Simulation summary

fluorinated (-111) facet of m-HfO₂ carrying 18.3 F per square nanometre, ligand transfer F* + SnCl2 → Cl* + SnFCl, which hands Cl to a top Hf atom (originally bonded to 5 F and 3 O), 1.31 nm² cell | r2SCAN+rVV10 (remark: the saddle covers only part of the step; the starting site has a lower form; the surface is metastable, as it has a lower form) | atomic charge of the reacting Hf atom at the transition state from Bader analysis 2.81 e | atomic charge of the reacting F atom at the transition state from Bader analysis -0.77 e | atomic charge of the reacting Sn atom at the transition state from Bader analysis 1.43 e | atomic charge of the reacting Cl atom at the transition state from Bader analysis -0.65 e